Task: estimate the DFT-r2SCAN result for monoclinic LaAgP4O12 in No. 14.
Answer: elastic constant C<sub>46</sub> -1.5 GPa

Q: What does r2SCAN+U+rVV10 give for Co2PuI8 in P-1?
A: The Co 3d contribution to N(E<sub>F</sub>) in states per eV per Co atom is 0.039, the Pu 6d contribution to N(E<sub>F</sub>) in states per eV per Pu atom is 0.018, the Pu 5f contribution to N(E<sub>F</sub>) in states per eV per Pu atom is 2.80 and the I 5p contribution to N(E<sub>F</sub>) in states per eV per I atom is 0.41.